According to LAK on r²SCAN geometries, an O atom (bonded to 1 In and 3 Zn; 2.95 Å from the defect) at interstitial H (charge +1; as a hydroxyl; nearest metals Zn at 2.4 Å, In at 2.6 Å, In at 2.7 Å, In at 2.7 Å and Zn at 3.0 Å) in a-InZnO (In:Zn = 2:1) (remark: such values missed their lab check; a learned potential made the glass; includes a lasting rearrangement of the glass) has a quadrupole coupling C_Q of ¹⁷O of -2.09 MHz.
At the r²SCAN level, the recoil ejection of AlCl2 from the surface of initially adsorbate-free Al(111) slab with Cl added at an areal density of 10.9 nm⁻² (0.83 nm² cell, 0 K, initial velocity along the outward normal given to the whole AlCl2 unit, which is anchored by 2 Al-Cl bonds and whose Al sits 1.96 Å below the top atom) (remark: this method missed its lab check on differences between elements' cohesive energies) shows a frozen-atom removal energy (to take neutral AlCl2 far away with every atom frozen) of 3.63 eV.
At the DD-PBE0 on HSE06 geometries level, a N–Hf defect pair (N_O–Hf_Si) in α-quartz silica (charge +1, spin 1, about C1 symmetry, nucleus: Si with 3 O at 1.59 to 1.60 Å and 1 N at 1.81 Å, 1.81 Å from the atom with the most spin) shows a net spin on the atom (in its Voronoi cell) of 0.008 electrons.
According to r²SCAN + T-matrix and Boltzmann transport, Si substituting for O in c-indium oxide (1×10²⁰ cm⁻³ defects in the +4 charge state, Si displaced on relaxation into an interstitial–vacancy-like pair, without phonon–carrier scattering) (remark: this method missed its lab check on dopants that give free carriers; the defect's scattering is probably a little low) has a mean phonon-defect scattering rate (0.5 THz) of 1.4 ns⁻¹, a mean phonon-defect scattering rate (1 THz) of 35 ns⁻¹, a mean phonon-defect scattering rate (1.5 THz) of 300 ns⁻¹, a mean phonon-defect scattering rate (2 THz) of 270 ns⁻¹, a mean phonon-defect scattering rate (3 THz) of 210 ns⁻¹ and a mean phonon-defect scattering rate (4 THz) of 180 ns⁻¹.
According to LAK on r²SCAN geometries, a Zn atom (bonded to 5 O; to 4 O without the defect; 2.61 Å from the defect) at interstitial H (charge +1; as a hydroxyl; nearest metals Ga at 2.2 Å, Zn at 2.4 Å, Zn at 2.6 Å, Ga at 2.9 Å and In at 2.9 Å) in amorphous In-Ga-Zn oxide (In:Ga:Zn = 2:1:3) (remark: such values missed their lab check; a learned potential made the glass) has a quadrupole coupling C_Q of ⁶⁷Zn of -18.7 MHz.
At the HSE06-D3(BJ)//r²SCAN+rVV10 level, the reaction N-H* + Si2H6 → N-SiH2(SiH3)* + H2 (first ligand exchange) on NH2/NH-terminated β-Si3N4(0001) (6.0 and 6.0 nm⁻², respectively) (1.50 nm² supercell) shows a lowest unoccupied level of the slab (after the step, with any gaseous product gone, relative to vacuum) of -0.85 eV.
At the ωB97M-V//ωB97X-D3(BJ) level, the gas-phase ion-pair formation e⁻ + Hf(NMe2)3(NSi2H6) → Hf(NMe2)2(NSi2H6)⁺ (rearranged) + NMe2⁻ + e⁻ (remark: not checked against measurements) shows a thermochemical threshold energy at 0 K of 8.72 eV.
At the r²SCAN-D4/SMD//B3LYP-D4 level, the oxidation of the Ge–Si bond in Ge(SiH3)3-SiH3 (a cluster model of SiGe) by aqueous H2O2 in the presence of F⁻ (stepwise oxidation mechanism, with 3 additional explicit waters, etchant as a preformed complex at 1 M) (remark: this method missed its lab check; ωB97M-V's barriers for Ge and SiGe are far above those from measured etch rates) shows a Gibbs energy barrier at 25 °C (largest rise from the reactants or any minimum reached first) of 58.0 kJ/mol and a log10 of the Eyring rate per bond in s⁻¹ (25 °C, 1 mol/L of preassociated etchant) of 2.6.
At the binary-encounter-Bethe (BEB) theory on G0W0 levels//ωB97X-D3(BJ) level, gaseous Ni(CO)2(py) (name: dicarbonyl(pyridine)nickel) (remark: not checked against measurements) shows a total electron-impact ionization cross section at 8 eV of 0.298 Å², a total electron-impact ionization cross section at 10 eV of 1.02 Å², a total electron-impact ionization cross section at 12 eV of 1.93 Å², a total electron-impact ionization cross section at 15 eV of 3.73 Å², a total electron-impact ionization cross section at 20 eV of 8.18 Å² and a total electron-impact ionization cross section at 30 eV of 15.2 Å².
According to r²SCAN on HSE06 geometries, an Y–Mg defect pair (Y_Hf–Mg_Hf) in ordered Hf0.5Zr0.5O2 in Pc, #7 (polar orthorhombic phase, Hf and Zr in alternate (001) planes, charge 0, spin 1/2, about C1 symmetry, nucleus: Zr with 7 O at 2.06 to 2.27 Å, 2.1 Å from the atom with the most spin) (remark: a lower, rearranged state exists) has a quadrupole coupling eQVzz/h of ⁹¹Zr of -43.0 MHz and a net spin on the atom (in its Voronoi cell) of -0.008 electrons.
At the harmonic transition-state theory on RPBE//rev-vdW-DF2 level, Al(C2H5)Br2* dissociation to Al(C2H5)Br* + Br* on the (110) face of Al-terminated D0₂₃ (ZrAl3-type) ZrAl3 shows a log10 of the forward rate constant in s⁻¹ (200 °C) of 12.3, a log10 of the forward rate constant in s⁻¹ (300 °C) of 12.3, a log10 of the forward rate constant in s⁻¹ (400 °C) of 12.4, a log10 of the backward rate constant in s⁻¹ (300 °C, per site at unit coverages) of 9.9 and a log10 of the reaction probability per collision from the gas (300 °C) of 0.0.
According to LAK with a full core hole on r²SCAN geometries, an O atom (neighbours Ga at 1.97 Å (which has 5 O), Ga at 1.99 Å (6 O), In at 2.16 Å (6 O), In at 2.17 Å (6 O)) in amorphous In-Ga-Zn oxide (In:Ga:Zn = 1:4:1) (defect-free, quenched sample 4, 1 eV broadening, energy scale calibrated to ZnO's measured peak) (remark: such values missed their lab check; a learned potential made the glass) has an onset of the O K-edge absorption (where the cross-section reaches 0.25 Mb) of 532.15 eV, a centroid of the O K-edge absorption (over 528 to 548 eV) of 539.13 eV, a peak energy of the O K-edge absorption (1st of 5 peaks) of 533.4 eV, a peak energy of the O K-edge absorption (2nd of 5 peaks) of 535.4 eV, a peak energy of the O K-edge absorption (3rd of 5 peaks) of 537.0 eV and a peak energy of the O K-edge absorption (4th of 5 peaks) of 541.7 eV.
According to r²SCAN, Si on Y's site in cubic Y2O3 in Ia-3 (charge +2, C1 but nearly C2 symmetry, atom: the defect's Si, with 4 O as neighbours) has an on-site force constant (stiffest axis, with all other atoms held) of 35.9 eV/Å², an on-site force constant (middle axis, with all other atoms held) of 34.0 eV/Å² and an on-site force constant (softest axis, with all other atoms held) of 31.6 eV/Å².
According to r²SCAN+rVV10, the reaction La-O + NH3 → La-NH2 + H-O of one molecule with one La-O bond in amorphous La2Si2O7 network (attack on the La of one LaO6 unit, at a 2.16 Å bond selected for a low-lying TS and product, leaving O shared by 3 La at 127° and 138° to that bond) (remark: this method missed its lab check on reaction energies; a learned potential made the glass; other bonds change too; the search is unsure in glasses with a metal; the attacked bond doesn't fully break) has a reaction energy (from the free gas and the empty glass, negative if favourable) of -0.38 eV.
At the harmonic transition-state theory on RPBE//rev-vdW-DF2 level, the surface reaction CH3CH2I* → C2H5* + I* on the (0001) face of ruthenium at an initial methylcyclopentadienyl (MeCp) coverage of 1.9 nm⁻² (surface cell area 1.59 nm²) (remark: further bonds break past the saddle) shows a log10 of the forward rate constant in s⁻¹ (200 °C) of 10.7, a log10 of the forward rate constant in s⁻¹ (300 °C) of 11.1, a log10 of the forward rate constant in s⁻¹ (400 °C) of 11.3 and a log10 of the backward rate constant in s⁻¹ (300 °C, per site at unit coverages) of 0.2.
According to r²SCAN+rVV10, h-BN-like bulk ZnO (layers kept flat) with 8.33% of the cations replaced by Li and 4.17% of the O atoms removed for charge compensation (fully relaxed, single Zn44Li4O46 SQS) (remark: not checked against measurements) has an energy relative to the wurtzite phase of 75.1 meV per formula unit.
According to HSE06, an interstitial Au atom in trigonal tellurium in P3121, #152 (remark: a lower state may be missing; a further charge may be stable; this method missed its lab check) has a highest stable charge of 1 e and a lowest stable charge of 0.00 e.
At the binary-encounter-Bethe (BEB) theory on G0W0 levels//ωB97X-D3(BJ) level, gaseous GaBr2I (name: dibromoiodogallium) (remark: not checked against measurements) shows an electron-impact ionization rate coefficient (Maxwellian electrons, kT = 2 eV) of 5.6e-16 m³/s, an electron-impact ionization rate coefficient (Maxwellian electrons, kT = 3 eV) of 4.7e-15 m³/s, an electron-impact ionization rate coefficient (Maxwellian electrons, kT = 5 eV) of 2.9e-14 m³/s and an electron-impact ionization rate coefficient (Maxwellian electrons, kT = 10 eV) of 1.3e-13 m³/s.
At the HSE06 on r²SCAN+rVV10 geometries level, a bilayer of GaSe-type GaInS2 (S-In-Ga-S from the bottom) on ZrS2 in AbC BaaB stacking (site order bottom to top, uppercase = anion, coherently strained layers) (remark: not checked against measurements) shows a calculated band gap of 1.9 eV.
At the ωB97M-V//ωB97X-D3(BJ) level, gaseous PtCl2(tmeda)⁺ (cation of: dichloro(tetramethylethylenediamine)platinum) shows a ground-state spin multiplicity of 2.
At the HSE06 on r²SCAN geometries level, an O atom (bonded to 4 Zn; 3.83 Å from the defect) at interstitial H (charge -1; as H on metal; nearest metals Zn at 1.6 Å, Zn at 1.7 Å, Zn at 3.1 Å, Zn at 3.5 Å and Ga at 3.5 Å) in a-GaZnO (Ga:Zn = 1:5) (remark: such values missed their lab check; a learned potential made the glass; usually not the lowest form at this charge; includes a lasting rearrangement of the glass; the sign means little, as η is near 1) shows a quadrupole coupling C_Q of ¹⁷O of -2.53 MHz.
According to harmonic transition-state theory on optB88-vdW//rev-vdW-DF2, the reaction Al(Me-amd)(CH3)* → Al(Me-amd)* + CH3* on Al-terminated NiAl(100) (Me-amd: N,N'-dimethylacetamidinate) (remark: the same calculation in rev-vdW-DF2 missed its lab check on barriers; the barrier may be too low, as DFT didn't follow the whole path) has a log10 of the forward rate constant in s⁻¹ (200 °C) of 0.4, a log10 of the forward rate constant in s⁻¹ (300 °C) of 2.4, a log10 of the forward rate constant in s⁻¹ (400 °C) of 3.9 and a log10 of the backward rate constant in s⁻¹ (300 °C, per site at unit coverages) of 2.5.
At the r²SCAN level, an O atom (bonded to 2 In and 1 Zn; 1.72 Å from the defect) at interstitial H (charge +1; as a hydroxyl; nearest metals Zn at 2.3 Å, Zn at 2.4 Å, Zn at 2.6 Å, In at 2.8 Å and Zn at 3.0 Å) in amorphous 5:1:3 indium-gallium-zinc oxide (remark: such values missed their lab check; a learned potential made the glass) shows a quadrupole coupling C_Q of ¹⁷O of 3.20 MHz and a field-gradient asymmetry η of 0.58.
At the r²SCAN+rVV10 on r²SCAN geometries level, one impact of a neutral 25 eV O atom on uncovered (-111) face of HfO2 in the monoclinic phase (perpendicular incidence, aimed 0.1 Å off the highest Hf atom, path 1.69 Å from O (at the top) and 0.10 Å from Hf (0.9 Å below the top), substrate at 0 K, at maximum force on the projectile) (remark: not checked against measurements; one trajectory, not a mean) shows a potential energy (relative to the slab at rest and the projectile far away) of 22.38 eV.